1. the gas-phase ion-pair formation e⁻ + GeCl2(NH2) → GeCl2⁺ + NH2⁻ + e⁻: B2GP-PLYP-D3(BJ)//ωB97X-D3(BJ) (remark: not checked against measurements) thermochemical threshold energy at 0 K 11.06 eV
2. amorphous InGaZnO4 generated with a cooling rate of 270 K/ps, Ga atom (bonded to 4 O at 1.83 to 1.86 Å), pristine, quenched model 8: HSE06 on r²SCAN geometries (remark: such values missed their lab check; a learned potential made the glass) quadrupole coupling C_Q of ⁷¹Ga -20.1 MHz